With PET-MAD-S 1.6 (machine-learned potential), we obtain for VRu2Si [No. 123] a minimum optical phonon frequency ω_min at the Γ point (imaginary modes negative) of 125.2 1/cm.